Calculated properties

| compound | space group | system | theory | remark | W_sep(with S) − W_sep(pure) per S atom for rigid cleavage [eV] | σ_max of the rigid traction–separation curve (estimated at the r²SCAN peak position) [GPa] | relative change in peak traction compared with the pure crystal, estimated at the r2SCAN peak opening [%] |
|---|---|---|---|---|---|---|---|
| Cu | No. 225 | cleavage through a sheet of S on Cu sites in the (111) plane, S areal density 18.09 nm⁻², i.e. 1 per 2D primitive cell, uncharged cell, interlayer spacing 2.06 Å at the cut | r2SCAN+rVV10 on r2SCAN geometries | not checked against measurements | -0.69 | 11.3 | -53.0 |
| Rh | Fm-3m | cleavage through a sheet of S on Rh sites in the (111) plane, 4.0 S per nm² or 1 per 4 primitive cells of the plane, neutral cell, cut between atomic planes 2.19 Å apart | PBEsol on rescaled r2SCAN geometries | not checked against measurements; may be of another magnetic state | -1.59 | 29.9 | -21.1 |
| Ir | No. 225 | cleavage through a sheet of S on Ir sites in the (111) plane, sulfur sheet concentration 3.91/nm², equivalent to 1 in every 4 primitive planar cells, neutral supercell, split at an interlayer distance of 2.22 Å | PBEsol on rescaled r2SCAN geometries | not checked against measurements | -1.58 | 35.6 | -20.4 |